{"formula": "monoclinic ZrO2", "sg": "P21/c", "case": "Nb on Zr's site next to interstitial H, charge +1, spin 1/2, about C1 symmetry, nucleus: Zr with 7 O at 2.05 to 2.26 Å, 3.54 Å from the atom with the most spin", "xc": "r2SCAN on HSE06 geometries", "remark": "not checked against measurements", "quadrupole coupling eQVzz/h of ⁹¹Zr [MHz]": -21.8}